DFT results

Calculations on R-3m Bi2Te3(0001) on Fd-3m Si(111), fit 3 with r2SCAN+rVV10 yield a shortest interatomic distance across the interface of 2.62 angstrom.

Calculations on Fm-3m Cu(111) on Pnma Mg2SiO4(100) with r2SCAN+rVV10 (remark: this method failed a lab check: work of separation) yield a work of separation W_sep of 0.856 J m-2.

Calculations on a ZnFe2O4(111)/AlN(10-10) junction with r2SCAN+rVV10 yield a work of separation W_sep of 3.00 J m-2, a shortest interatomic distance across the interface of 1.83 angstrom and a potential step due to the interface dipole of -0.133 eV.

With r2SCAN+rVV10, we obtain for a Ni3Ge(100)/SrTiO3(100) junction a shortest interatomic distance across the interface of 1.92 angstrom and a potential step due to the interface dipole of 0.900 eV.

Calculations on I-42d AgAlTe2(110) on P63/mmc SrAgP(10-14), fit 2 with r2SCAN+rVV10 yield a work of separation W_sep of 1.18 J m-2, a shortest interatomic distance across the interface of 2.31 angstrom and a potential step due to the interface dipole of 1.63 eV.

With r2SCAN+rVV10 with HSE06 band edges, we obtain for F-43m CdS(110) on C2/m AlWO4(20-1) a barrier height for holes going from CdS to AlWO4 of 1.26 eV and a barrier height for electrons going from AlWO4 to CdS of 1.04 eV.

Calculations on a La3Cd gate electrode on a-SiO2 with r2SCAN meta-GGA (remark: a learned potential made the glass) yield a gate electrode EWF of 3.14 eV and a metal work function after separation from the dielectric of 2.75 eV.

With r2SCAN meta-GGA, we obtain for NiY4Ge8 (space group Pmm2) a shear modulus of 53 GPa and an elastic modulus (E) of 130 GPa.